Simulation summary

Mg4 Se5 Zn1 in R3m; r2SCAN, harmonic; r2SCAN phonon cutoff frequency ω_max: 344 cm-1; ω_min at cell-doubling q-points (r2SCAN, negative if imaginary): 18 cm-1; ω_upper/ω_lower of the lowest phonon gap (r2SCAN, 1 for no gap): 1.199